AgRb2S4Ta (space group No. 70), conduction-band electrons
functional: r2SCAN with spin–orbit coupling
S (300 K, doping 1e+18 cm⁻³): -694 μV/K
S (300 K, doping 1e+19 cm⁻³): -496 μV/K
S (300 K, doping 1e+20 cm⁻³): -301 μV/K
S (300 K, doping 1e+21 cm⁻³): -115 μV/K

CdMgTe2 (space group No. 160), hole carriers
functional: r2SCAN with spin–orbit coupling
S (300 K, doping 1e+18 cm⁻³): 450 μV/K
S (300 K, doping 1e+19 cm⁻³): 264 μV/K
S (300 K, doping 1e+20 cm⁻³): 128 μV/K
S (300 K, doping 1e+21 cm⁻³): 34 μV/K

BaOTeZn (space group No. 186), hole carriers
functional: r2SCAN with spin–orbit coupling
S (300 K, doping 1e+18 cm⁻³): 430 μV/K
S (300 K, doping 1e+19 cm⁻³): 238 μV/K
S (300 K, doping 1e+20 cm⁻³): 89 μV/K
S (300 K, doping 1e+21 cm⁻³): 25 μV/K

Ca2InO6V (space group No. 14), hole carriers
functional: r2SCAN with spin–orbit coupling
S (300 K, doping 1e+18 cm⁻³): 780 μV/K
S (300 K, doping 1e+19 cm⁻³): 582 μV/K
S (300 K, doping 1e+20 cm⁻³): 384 μV/K
S (300 K, doping 1e+21 cm⁻³): 189 μV/K

AsH2LiO4 (space group No. 33), conduction-band electrons
functional: HSE06 with spin–orbit coupling
S (300 K, doping 1e+18 cm⁻³): -421 μV/K
S (300 K, doping 1e+19 cm⁻³): -229 μV/K
S (300 K, doping 1e+20 cm⁻³): -77 μV/K

Dy2B4C (space group Immm), holes
functional: r2SCAN with spin–orbit coupling
remark: The undoped crystal's own electrons and holes change the coefficient by 10 μV/K or more up to 10²¹ per cm³ at 300 K, up to 10²¹ at 600 K and up to 10²¹ at 900 K, and the second set's often at heavier doping and lower temperature too. Those values, of which some even have their sign reversed, hang on the overlap, and on giving electrons and holes the same relaxation time. r2SCAN can close a real gap
S (300 K, doping 1e+18 cm⁻³): -4 μV/K
S (300 K, doping 1e+19 cm⁻³): -4 μV/K
S (300 K, doping 1e+20 cm⁻³): -4 μV/K
S (300 K, doping 1e+21 cm⁻³): -5 μV/K

Se4Te2W3 (space group No. 187), conduction-band electrons
functional: HSE06 with spin–orbit coupling
S (300 K, doping 1e+18 cm⁻³): -510 μV/K
S (300 K, doping 1e+19 cm⁻³): -313 μV/K
S (300 K, doping 1e+20 cm⁻³): -127 μV/K
S (300 K, doping 1e+21 cm⁻³): -41 μV/K

RbSH (space group P21/m), holes
functional: HSE06 with spin–orbit coupling
S (300 K, doping 1e+18 cm⁻³): 571 μV/K
S (300 K, doping 1e+19 cm⁻³): 376 μV/K
S (300 K, doping 1e+20 cm⁻³): 203 μV/K
S (300 K, doping 1e+21 cm⁻³): 89 μV/K

chalcopyrite GeSb2Zn, conduction-band electrons
functional: r2SCAN with spin–orbit coupling
remark: The undoped crystal's own electrons and holes change the coefficient by 10 μV/K or more up to 10¹⁸ per cm³ at 300 K, up to 10¹⁹ at 600 K and up to 10²⁰ at 900 K, and the second set's often at heavier doping and lower temperature too. Those values hang on the gap, and on giving electrons and holes the same relaxation time. r2SCAN usually makes a gap too narrow. HSE06 gives these bands a gap of 0.47 eV
S (300 K, doping 1e+18 cm⁻³): -244 μV/K
S (300 K, doping 1e+19 cm⁻³): -188 μV/K
S (300 K, doping 1e+20 cm⁻³): -89 μV/K
S (300 K, doping 1e+21 cm⁻³): -33 μV/K

AlH6Li3 (space group No. 148), conduction-band electrons
functional: HSE06 with spin–orbit coupling
S (300 K, doping 1e+18 cm⁻³): -660 μV/K
S (300 K, doping 1e+19 cm⁻³): -463 μV/K
S (300 K, doping 1e+20 cm⁻³): -270 μV/K
S (300 K, doping 1e+21 cm⁻³): -99 μV/K

NTa (space group No. 109), hole carriers
functional: r2SCAN with spin–orbit coupling
remark: The undoped crystal's own electrons and holes change the coefficient by 10 μV/K or more up to 10¹⁸ per cm³ at 600 K and up to 10¹⁹ at 900 K, and the second set's often at heavier doping and lower temperature too. Those values hang on the gap, and on giving electrons and holes the same relaxation time. r2SCAN usually makes a gap too narrow. HSE06 gives these bands a gap of 0.75 eV
S (300 K, doping 1e+18 cm⁻³): 328 μV/K
S (300 K, doping 1e+19 cm⁻³): 149 μV/K
S (300 K, doping 1e+20 cm⁻³): 47 μV/K

Pt2Se3Tl (space group No. 164), conduction-band electrons
functional: r2SCAN with spin–orbit coupling
remark: The undoped crystal's own electrons and holes change the coefficient by 10 μV/K or more up to 10¹⁸ per cm³ at 600 K and up to 10¹⁹ at 900 K, and the second set's often at heavier doping and lower temperature too. Those values hang on the gap, and on giving electrons and holes the same relaxation time. r2SCAN usually makes a gap too narrow. HSE06 gives these bands a gap of 0.92 eV
S (300 K, doping 1e+18 cm⁻³): -562 μV/K
S (300 K, doping 1e+19 cm⁻³): -367 μV/K
S (300 K, doping 1e+20 cm⁻³): -187 μV/K
S (300 K, doping 1e+21 cm⁻³): -60 μV/K

AsLi2NaO4 (space group No. 31), conduction-band electrons
functional: HSE06 with spin–orbit coupling
S (300 K, doping 1e+18 cm⁻³): -408 μV/K
S (300 K, doping 1e+19 cm⁻³): -217 μV/K
S (300 K, doping 1e+20 cm⁻³): -71 μV/K

cubic ZnIn2S4 (space group Fd-3m), electrons
functional: HSE06 with spin–orbit coupling
S (300 K, doping 1e+18 cm⁻³): -256 μV/K
S (300 K, doping 1e+19 cm⁻³): -97 μV/K
S (300 K, doping 1e+20 cm⁻³): -64 μV/K

AsCu3S2Se2 (space group No. 5), hole carriers
functional: r2SCAN with spin–orbit coupling
remark: The undoped crystal's own electrons and holes change the coefficient by 10 μV/K or more up to 10²¹ per cm³ at 300 K, up to 10²¹ at 600 K and up to 10²¹ at 900 K, and the second set's often at heavier doping and lower temperature too. Those values hang on the overlap, and on giving electrons and holes the same relaxation time. r2SCAN can close a real gap. HSE06 gives these bands a gap of 0.21 eV
S (300 K, doping 1e+18 cm⁻³): 29 μV/K
S (300 K, doping 1e+19 cm⁻³): 29 μV/K
S (300 K, doping 1e+20 cm⁻³): 33 μV/K
S (300 K, doping 1e+21 cm⁻³): 39 μV/K

BeP2 (space group No. 92), conduction-band electrons
functional: r2SCAN with spin–orbit coupling
S (300 K, doping 1e+18 cm⁻³): -556 μV/K
S (300 K, doping 1e+19 cm⁻³): -358 μV/K
S (300 K, doping 1e+20 cm⁻³): -165 μV/K
S (300 K, doping 1e+21 cm⁻³): -39 μV/K

ZnRh2Se4 (space group Fd-3m), electrons
functional: HSE06 with spin–orbit coupling
S (300 K, doping 1e+18 cm⁻³): -502 μV/K
S (300 K, doping 1e+19 cm⁻³): -306 μV/K
S (300 K, doping 1e+20 cm⁻³): -135 μV/K
S (300 K, doping 1e+21 cm⁻³): -54 μV/K

N4SrTa2 (space group No. 63), hole carriers
functional: r2SCAN with spin–orbit coupling
remark: The undoped crystal's own electrons and holes change the coefficient by 10 μV/K or more up to 10¹⁸ per cm³ at 600 K and up to 10¹⁹ at 900 K, and the second set's often at heavier doping and lower temperature too. Those values, of which some even have their sign reversed, hang on the gap, and on giving electrons and holes the same relaxation time. r2SCAN usually makes a gap too narrow. HSE06 gives these bands a gap of 1.15 eV
S (300 K, doping 1e+18 cm⁻³): 609 μV/K
S (300 K, doping 1e+19 cm⁻³): 415 μV/K
S (300 K, doping 1e+20 cm⁻³): 240 μV/K
S (300 K, doping 1e+21 cm⁻³): 100 μV/K

CuPt2S4 (space group No. 10), conduction-band electrons
functional: r2SCAN with spin–orbit coupling
remark: The undoped crystal's own electrons and holes change the coefficient by 10 μV/K or more up to 10¹⁹ per cm³ at 600 K and up to 10²⁰ at 900 K, and the second set's often at heavier doping and lower temperature too. Those values hang on the gap, and on giving electrons and holes the same relaxation time. r2SCAN usually makes a gap too narrow. HSE06 gives these bands a gap of 0.98 eV
S (300 K, doping 1e+18 cm⁻³): -431 μV/K
S (300 K, doping 1e+19 cm⁻³): -253 μV/K
S (300 K, doping 1e+20 cm⁻³): -131 μV/K
S (300 K, doping 1e+21 cm⁻³): -54 μV/K

Ba3O9W2 (space group No. 166), hole carriers
functional: r2SCAN with spin–orbit coupling
S (300 K, doping 1e+18 cm⁻³): 782 μV/K
S (300 K, doping 1e+19 cm⁻³): 584 μV/K
S (300 K, doping 1e+20 cm⁻³): 386 μV/K
S (300 K, doping 1e+21 cm⁻³): 190 μV/K

B2C2Y (space group No. 127), conduction-band electrons
functional: r2SCAN with spin–orbit coupling
remark: The undoped crystal's own electrons and holes change the coefficient by 10 μV/K or more up to 10²⁰ per cm³ at 300 K, up to 10²¹ at 600 K and up to 10²¹ at 900 K, and the second set's often at heavier doping and lower temperature too. Those values hang on the overlap, and on giving electrons and holes the same relaxation time. r2SCAN can close a real gap. HSE06 gives these bands no gap
S (300 K, doping 1e+18 cm⁻³): -5 μV/K
S (300 K, doping 1e+19 cm⁻³): -5 μV/K
S (300 K, doping 1e+20 cm⁻³): -5 μV/K
S (300 K, doping 1e+21 cm⁻³): -4 μV/K

PKU-5 (Al4B6O15), holes
functional: r2SCAN with spin–orbit coupling
S (300 K, doping 1e+18 cm⁻³): 732 μV/K
S (300 K, doping 1e+19 cm⁻³): 534 μV/K
S (300 K, doping 1e+20 cm⁻³): 335 μV/K
S (300 K, doping 1e+21 cm⁻³): 138 μV/K

Ga2Te3 (space group Cc), holes
functional: r2SCAN with spin–orbit coupling
remark: The undoped crystal's own electrons and holes change the coefficient by 10 μV/K or more up to 10¹⁸ per cm³ at 900 K, and the second set's often at heavier doping and lower temperature too. Those values hang on the gap, and on giving electrons and holes the same relaxation time. r2SCAN usually makes a gap too narrow. HSE06 gives these bands a gap of 1.15 eV
S (300 K, doping 1e+18 cm⁻³): 385 μV/K
S (300 K, doping 1e+19 cm⁻³): 203 μV/K
S (300 K, doping 1e+20 cm⁻³): 81 μV/K
S (300 K, doping 1e+21 cm⁻³): 33 μV/K

Li2GeF6 (space group P42/mnm), holes
functional: HSE06 with spin–orbit coupling
S (300 K, doping 1e+18 cm⁻³): 655 μV/K
S (300 K, doping 1e+19 cm⁻³): 457 μV/K
S (300 K, doping 1e+20 cm⁻³): 263 μV/K
S (300 K, doping 1e+21 cm⁻³): 100 μV/K